Calculated properties

With r²SCAN, we obtain for LaMg14Al intermetallic [P-6m2, hexagonal] an enthalpy of formation of 0.03 eV per atom.
With r²SCAN, we obtain for the calcium scandium neptunium nitride Ca3Sc2NpN6 [C2/m, monoclinic] an enthalpy of formation of -1.67 eV per atom.
Calculations on the zirconium vanadium gallium nitride Zr2V4Ga3N3 [C2/c, monoclinic] with r²SCAN yield an enthalpy of formation of -1.07 eV per atom.
Calculations on K2YCrSe4 [P2/m] with r2SCAN+rVV10 yield an enthalpy of formation of -1.54 eV per atom.
With r2SCAN+rVV10, we obtain for the cesium dysprosium zinc sulfide CsDyZnS3 [Cmcm, orthorhombic] an enthalpy of formation of -1.80 eV per atom.
With r2SCAN+U, we obtain for the manganese zirconium tin oxide MnZrSnO6 [P4_2nm, tetragonal] an enthalpy of formation of -2.47 eV per atom.
With r²SCAN, we obtain for Ru3Ir intermetallic [P6_3/mmc, hexagonal] an enthalpy of formation of -0.06 eV per atom.
Calculations on the calcium lead indium chloride CaPbInCl5 [C2/c, monoclinic] with r2SCAN+rVV10 yield an enthalpy of formation of -1.76 eV per atom.
With r²SCAN, we obtain for Zr2Cr3Mn [C2/m] an enthalpy of formation of 0.03 eV per atom.
Calculations on BaPd6In12 intermetallic [R-3m, rhombohedral] with r²SCAN yield an enthalpy of formation of -0.49 eV per atom.
With r2SCAN+rVV10, we obtain for the radium calcium chloride RaCaCl4 [P2/c, monoclinic] an enthalpy of formation of -2.86 eV per atom.
Calculations on NiSb2O6 [P321, trigonal] with r2SCAN+U yield an enthalpy of formation of -1.56 eV per atom.
With r²SCAN, we obtain for RaGa2SiS6 [P1] an enthalpy of formation of -1.22 eV per atom.
With r²SCAN, we obtain for the lanthanum manganese copper silicide LaMnCuSi2 [I-4m2, tetragonal] an enthalpy of formation of -0.60 eV per atom.
Calculations on C12H16B2CaO6 [P-1, triclinic] with r2SCAN+rVV10 yield an enthalpy of formation of -0.70 eV per atom.
Calculations on Ti2PdIn intermetallic [P2_1/m, monoclinic] with r²SCAN yield an enthalpy of formation of -0.45 eV per atom.
With r²SCAN, we obtain for NiPd6In [P4/mmm] an enthalpy of formation of -0.21 eV per atom.
Calculations on the strontium lanthanum rhodium antimonide Sr2LaRh4Sb3 [P-4m2, tetragonal] with r²SCAN yield an enthalpy of formation of -0.84 eV per atom.
Calculations on the cesium rhenium bromide CsReBr6 [C2/c, monoclinic] with r2SCAN+rVV10 yield an enthalpy of formation of -0.84 eV per atom.
Calculations on Sr5Sn2Bi2 intermetallic [Cmce, orthorhombic] with r2SCAN+rVV10 yield an enthalpy of formation of -0.94 eV per atom.
Calculations on the cesium sodium technetium iodide CsNaTcI6 [P312, trigonal] with r2SCAN+rVV10 yield an enthalpy of formation of -0.79 eV per atom.
Calculations on the magnesium scandium hafnium nitride MgSc3Hf2N6 [C2/m, monoclinic] with r²SCAN yield an enthalpy of formation of -2.00 eV per atom.
With r²SCAN, we obtain for CaLaPd intermetallic [P2_1/c, monoclinic] an enthalpy of formation of -0.51 eV per atom.
With r²SCAN, we obtain for Y4Co16B3C [P-6m2] an enthalpy of formation of -0.17 eV per atom.
Calculations on Na2Ca3Br6Cl2 [R-3m, rhombohedral] with r2SCAN+rVV10 yield an enthalpy of formation of -2.24 eV per atom.
With r²SCAN, we obtain for TaPt2Zn [P4/mmm] an enthalpy of formation of -0.70 eV per atom.
With r2SCAN+rVV10, we obtain for CaPb2US6 [P21/c] an enthalpy of formation of -1.25 eV per atom.
Calculations on the potassium indium fluoride K3InF7 [Cm, monoclinic] with r²SCAN yield an enthalpy of formation of -2.69 eV per atom.
Calculations on KH2Te [Cmcm, orthorhombic] with r²SCAN yield an enthalpy of formation of -0.43 eV per atom.
Calculations on CoIr2Al3 [P4/mmm] with r²SCAN yield an enthalpy of formation of -0.89 eV per atom.
Calculations on Li3Rh2NpS6 [C2/m] with r²SCAN yield an enthalpy of formation of -1.25 eV per atom.
With r²SCAN, we obtain for La2MgPd4Al3 intermetallic [P-4m2, tetragonal] an enthalpy of formation of -0.83 eV per atom.